r²SCAN predicts that the thallium barium bismuth oxide TlBa2BiO6 (space group P21/c) has an atomic volume of 16 Å³ per atom.